Calculated properties

HSE06 run on Li2GeSSe2 (Cmc21) finished: computed lowest direct band-gap energy E_dir = 2.980 eV
PET-OMat-S (machine-learned potential) run on Ni3S (Cmcm), +3% biaxial strain in the (001) plane finished: energy difference ΔE with respect to the unstrained lattice = 12.10 meV per atom, average in-plane stress (σxx + σyy)/2 (tensile > 0) = 5.124 GPa
PBEsol run on rhombohedral Al4C3, +2% isotropic strain within the (10-10) plane finished: softest optical mode frequency at q = 0 (negative if unstable) = 165.6 cm-1, directionally averaged lattice thermal conductivity κL at room temperature = 20.10 W/(m·K), 300 K lattice thermal conductivity (LTC) transverse to the c axis = 20.91 W/(m·K), lattice thermal conductivity in the c direction at room temperature = 18.48 W/(m·K), orientation-averaged phonon thermal conductivity at room temperature for isotopically pure material = 20.14 W/(m·K)
MACE-MPA-0 (machine-learned potential) run on Ta5Cr (P4/mmm) finished: ΔHf = 0.02 eV/atom
r2SCAN+rVV10 run on Y6AlGaN2 (Fm-3m) finished: density of electronic states g(E) within roughly 0.4 eV on either side of the Fermi level = 0.372 states/eV per atom, ΔH_mix relative to Y3GaN (Pm-3m) and Y3AlN (Pm-3m) = 0.255 meV per atom
HLE17 run on Ba2ZrSnN4 (I-4) finished: effective mass of electrons = 0.63 m_e
rSCAN run on Si2GeSn (P3m1) finished: density of electronic states g(E) within roughly 0.2 eV on either side of the Fermi level = 0.078 states/eV per atom
r²SCAN run on β-cristobalite SiO2 (I-42d), uniaxially strained by +2% along [100] finished: computed band gap = 6.43 eV; vs experiment: unstrained SiO2 (phase not stated): band gap 8.95 eV
DD-RSH-CAM run on ScTaO4 (I-4m2) finished: computed lowest direct band-gap energy E_dir = 5.485 eV
r²SCAN run on Li4SrAs2 (R-3m) finished: average volume per atom = 19.2 Å³ per atom
HSE06 run on CaZn3S2Se2 (Amm2) finished: computed lowest direct band-gap energy E_dir = 2.202 eV, directional harmonic mean hole mass ⟨1/mh*⟩⁻¹ = 0.525 m_e
PBEsol run on Ca2AgAu5Ga4 (Immm) finished: polycrystalline longitudinal sound velocity = 3.640 km s⁻¹, transverse acoustic velocity vT in polycrystalline form = 1.782 km s⁻¹, elastic Debye temperature θD = 223.2 K
r2SCAN+rVV10 run on NiFeS2 (P-4m2) (remark: doubtful) finished: average volume per atom = 17.1 Å³ per atom
PET-OMat-S (machine-learned potential) run on Ga3Al2AsSb4 (Imm2) finished: softest optical mode frequency at q = 0 (negative if unstable) = 45.13 cm-1
r²SCAN run on Ta2W2Cu (I4/mmm) finished: average volume per atom = 15.9 Å³ per atom
LDA (VWN) run on Sr2Ca2As2S (I4/mmm) finished: directional harmonic mean hole mass ⟨1/mh*⟩⁻¹ = 0.277 m_e
r2SCANh run on ScAl2GaN4 (Pmm2), lattice fixed to that of YAl2GaN4 finished: computed lowest direct band-gap energy E_dir = 3.742 eV
r²SCAN run on AlSc2Hf (P4/mmm) finished: average volume per atom = 21.4 Å³ per atom
PBEsol run on Al4PAs3 (Pm) finished: ΔHf = -0.46 eV/atom
B3LYP+SOC run on MgHgTe2 (P-4m2), +1% biaxial strain in the (001) plane finished: softest optical mode frequency at q = 0 (negative if unstable) = 37.11 cm-1
PET-OMAD-S (machine-learned potential) run on In2Al2AsSb3 (Pmm2), on the lattice of In2Ga2AsSb3 finished: softest optical mode frequency at q = 0 (negative if unstable) = 40.45 cm-1
CAM-B3LYP run on ScTlGeI6 (P312) finished: computed lowest direct band-gap energy E_dir = 5.796 eV
mBEEF run on Ti4InSiC2 (P-6m2) finished: computed band gap = 0.00 eV
r²SCAN run on Na2Al2S3Te (C2) finished: ΔHf = -1.28 eV/atom
HSE12s run on Bi2GeO5 (Cmc21) finished: computed band gap = 3.92 eV; vs experiment: Bi2GeO5 (orthorhombic, Cmc21): optical gap 3.35 eV (powder, nanostructure, from absorption edge near 370 nm, nanosheet microflowers, UV-vis diffuse reflectance)
PBEsol run on IrAsO4 (I41md) finished: ΔHf = -0.96 eV/atom
PET-MAD-S 1.6+D3(BJ) (machine-learned potential) run on In3GaN2As2 (Cm), +0.5% isotropic strain within the (010) plane finished: average volume per atom = 19.7 Å³ per atom
PBEsol run on In2GaAlSb3As (P1), -2% isotropic strain within the (001) plane finished: average volume per atom = 29.3 Å³ per atom
PBEsol run on Ba4SeS2Te (Pmmm) finished: directional harmonic mean hole mass ⟨1/mh*⟩⁻¹ = 0.435 m_e, G_Hill = 22.59 GPa, Hill Young's modulus EH = 57.04 GPa, highest Γ-point phonon frequency of the simulation cell = 192.0 cm-1, ΔH_mix relative to Ba4Se3Te (Pmmm) and Ba4S3Te (Pmmm) = 15.83 meV per atom, Poisson's ratio νH in the Hill approximation = 0.262
HISS run on In5GaAs2P4 (C2) finished: computed band gap = 1.65 eV
PBEsol run on MgCN2 (R-3m), +1% isotropic strain within the (0001) plane (remark: without LO-TO splitting) finished: ω_max(Γ) = 2135 cm-1
r²SCAN run on YAl2N3 (Imm2) finished: softest optical mode frequency at q = 0 (negative if unstable) = 172.3 cm-1, average high-frequency dielectric constant = 5.342, long-wavelength refractive index n∞ averaged over polarisation directions = 2.311